β-Si3N4(10-10) with 4.5 NH2 and 4.5 NH per nm², band of the Si-N stretch of NH2 bonded to Si (2 modes per cell) at the reacting site after the step N-H* + Hf(NMe2)4 → N-Hf(NMe2)3* + HNMe2, 1.3 nm² cell | rev-vdW-DF2 (remark: such values missed their lab check in r2SCAN+rVV10; the product may have lower forms) | harmonic vibrational frequency (intensity-weighted average): 789 cm⁻¹
OH-terminated α-cristobalite SiO2(101) with 4.9 single Si-OH groups per nm², loss peak (mostly the O-H stretch of OH bonded to Hf; the lower in wavenumber of 2 such) in the infrared difference spectrum (after less before, reacting groups only, field normal to the surface, 20 cm-1 line width) of the step Hf-O-H* + SiMe3(NMe2) → Hf-O-SiMe3* + HNMe2 (earlier: HfCl4 binds at O-H and loses Cl as HCl, then H2O replaces the grafted group's Cl with OH, releasing HCl (three times)), in-plane cell area of 1.6 nm² | r²SCAN+rVV10 (remark: such values missed their lab check in r2SCAN+rVV10; the product may have lower forms) | harmonic frequency: 3803 cm⁻¹